DFT results

* Ge₂Sc₂Te₅ (P-3m1): rev-vdW-DF2 calculated min. direct gap 0.774 eV
* ordered Si₀.₅Ge₀.₅ (Cm), at p = 0.5 GPa: PBEsol0 calculated min. direct gap 2.179 eV